DFT results

Calculations on the etch step (*Ge)SiCl3 + HCl(g) → *GeH + SiCl4(g) (HCl breaking the last Si-Ge back bond) on Ge(111), with one H on each top Ge atom (1.25 nm² cell) with r²SCAN+rVV10 yield a new Ge-H bond length in the product of 1.54 angstrom.